Simulation summary

When Sr₂CaZn₆ (#191) is calculated with r²SCAN, the imaginary part of the interband dielectric function at 0.5 eV is 54, the imaginary part of the interband dielectric function at 0.75 eV is 15, the imaginary part of the interband dielectric function at 1 eV is 16, the imaginary part of the interband dielectric function at 1.25 eV is 17, the imaginary part of the interband dielectric function at 1.5 eV is 16 and the imaginary part of the interband dielectric function at 2 eV is 5.6. We ran r²SCAN shifted to the HSE06 gap on K₂GaAlF₆ (#148) and found that its direct absorption onset at α = 1 μm⁻¹ is 5.74 eV, its calculated E_onset − Eg is 0.13 eV, its direct absorption onset at α = 10 μm⁻¹ is 5.90 eV, its direct optical absorption coefficient α at λ = 589 nm is 0.00 per μm and its ideal solar cell efficiency η (thickness L = 0.5 μm, direct absorption) is 0.0 %. We ran r²SCAN+rVV10 on C5H6ClN3O2 (P-1) and found that its average net Bader charge per C atom is 0.59 e, its average net Bader charge per H atom is 0.08 e, its average net Bader charge per O atom is -0.52 e, its average net Bader charge per N atom is -0.75 e and its average net Bader charge per Cl atom is -0.09 e. When Zr₄Cu₃As₈ (#115) is calculated with r²SCAN, the number of 4p electrons per arsenic atom in filled states is 3.7 and the EF-referenced center of mass of the occupied As 4p partial DOS is -4.20 eV. We ran r²SCAN on LaNb₂Al₄ (#139) and found that its magnitude of the Nb quadrupole coupling constant is 23.7 MHz, its highest NQR transition frequency for Nb is 3.94 MHz, its EFG tensor eigenvalue Vzz for Al is -2.65 ×10²¹ V/m², its Al-site field-gradient asymmetry parameter is 0.43, its magnitude of the Al quadrupole coupling constant is 9.41 MHz and its highest NQR transition frequency for Al is 2.73 MHz. When SrCu₂O₂ (#141) is calculated with r²SCAN, the magnitude of the Cu quadrupole coupling constant is 51.9 MHz, the highest NQR transition frequency for Cu is 27.1 MHz, the EFG tensor eigenvalue Vzz for O is -3.56 ×10²¹ V/m², the O-site field-gradient asymmetry parameter is 0.52, the magnitude of the O quadrupole coupling constant is 2.20 MHz and the highest NQR transition frequency for O is 0.631 MHz. We ran r²SCAN+U on TiNbO4 (P-1) and found that its electron effective mass for density of states calculations is 3.4 m_0, its conduction-band effective DOS at 300 K is 1.5e+20 cm^-3, its energy offset of the next same-spin conduction band is 0.04 eV, its mh is 6.5 m_0, its m*_DOS,h is 5.9 m_0 and its Nv at 300 K is 3.6e+20 cm^-3. We ran r²SCAN on VCrCoPt (#47) and found that its elastic stiffness C11 is 196 GPa, its elastic stiffness C12 is 75.3 GPa, its elastic stiffness C13 is 144 GPa, its elastic stiffness C22 is 195 GPa, its elastic stiffness C23 is 121 GPa and its elastic stiffness C33 is 269 GPa. When BeGa₂S₄ (#82) is calculated with r²SCAN, the electron effective mass is 0.51 m_0. We ran r²SCAN+rVV10 on Cs₃Rb₂TlBr₆ (#12) and found that its elastic stiffness C11 is 36.7 GPa, its elastic stiffness C12 is 4.6 GPa, its elastic stiffness C13 is 6.1 GPa, its elastic stiffness C22 is 23.9 GPa, its elastic stiffness C23 is 18.2 GPa and its elastic stiffness C33 is 22.8 GPa. When LaPd₄As₂ (#65) is calculated with r²SCAN, the formation energy per atom is -0.77 eV atom⁻¹. When SrCeAlS₄ (#11) is calculated with r²SCAN, the formation energy per atom is -2.04 eV atom⁻¹.